Simulation summary

CaB4O7 (Pmn21) by r2SCAN → net magnetic moment 0.00 μB per atom
La2SnO (I-42d) by HSE06 → calculated least direct gap 0.33 eV